Computed values

(101) surface of α-cristobalite SiO2 with 4.9 Q³ silanols/nm², band of the Si-O stretch of OH bonded to Si (mixed with the bend of OH bonded to Si; motion of the slab's own bonds; 4 modes per cell) at the reacting site before the step O-H* + Hf(MeCp)2Me(OMe) → O-Hf(MeCp)2(OMe)* + CH4, A_cell = 1.6 nm² by DFT-PBEsol (remark: not checked against measurements) -> surface-normal component of the infrared intensity per cell 300 km/mol
β-Si3N4(0001) with 6.0 NH2/nm² and 6.0 NH/nm², band of the N-H stretch of hydrogen-bonded NH bonded to two Si (2 modes per cell) at the reacting site after the step N-H* + SiMe2(NMe2)2 → N-SiMe2(NMe2)* + HNMe2, A_cell = 1.5 nm² by rev-vdW-DF2 (remark: not checked against measurements; the product may have lower forms) -> surface-normal component of the infrared intensity per cell 58 km/mol
(SH + H)/Ge(100)-(2×1) with one pair on every dimer and all pairs oriented alike along the row, band of the bend of SH bonded to Ge (4 modes per cell), A_cell = 1.3 nm² by DFT-PBEsol (remark: not checked against measurements) -> surface-normal component of the infrared intensity per cell 1.3 km/mol
Al2O3 (amorphous, surface OH: 7.2 nm⁻²), band of the antisymmetric Si-C stretch of CH3 bonded to Si (mixed with the rock of CH3 bonded to Si; 2 modes per cell) at the reacting site after the step O-H* + SiMe3(NMe2) → O-SiMe3* + HNMe2, A_cell = 1.1 nm² by rev-vdW-DF2 (remark: not checked against measurements; one small patch, and a learned potential made the glass; the product may have lower forms) -> surface-normal component of the infrared intensity per cell 2.4 km/mol